DFT results

r²SCAN predicts that Sr2Ga2O5 [No. 61] has a net magnetic moment μ of 0.00 μB per atom.
r²SCAN predicts that CaIn2N2 [No. 166] has a net magnetic moment μ of 0.00 μB per atom.
r2SCAN+rVV10 gives Cs2TlAs7 [No. 19] a net magnetic moment μ of 0.00 μB per atom.
r2SCAN+U gives Sr3LaAgMn2O9 [I4mm] a net magnetic moment μ of 0.00 μB per atom.
HSE predicts that HgGa2SiP4 [No. 82] has a net magnetic moment μ of 0.00 μB per atom.
r2SCAN+U gives Zn10Ni3O16 [No. 12] a net magnetic moment μ of 0.00 μB per atom.
r2SCAN+rVV10 gives HgZn3Se4 [No. 31] a net magnetic moment μ of 0.00 μB per atom.
r²SCAN predicts that Y7In3N2 [No. 65] has a net magnetic moment μ of 0.00 μB per atom.
r2SCAN+rVV10 predicts that CrTeSe [No. 156] has a net magnetic moment μ of 0.83 μB per atom.
r2SCAN+rVV10 gives Y3BiMgSe3 [No. 123] a net magnetic moment μ of 0.00 μB per atom.
HSE predicts that MgGeAs2 [Pna21] has a net magnetic moment μ of 0.00 μB per atom.
HSEsol gives SrAs2Te8Se2 [No. 20] a net magnetic moment μ of 0.00 μB per atom.
r²SCAN gives LuSn3 [Cmcm] a net magnetic moment μ of 0.00 μB per atom.
r²SCAN gives Si4N5 [No. 12] a net magnetic moment μ of 0.00 μB per atom.
r²SCAN predicts that Sc7Al [No. 187] has a net magnetic moment μ of 0.38 μB per atom.
r2SCAN+rVV10 gives SrPdH6 [No. 216] a net magnetic moment μ of 0.00 μB per atom.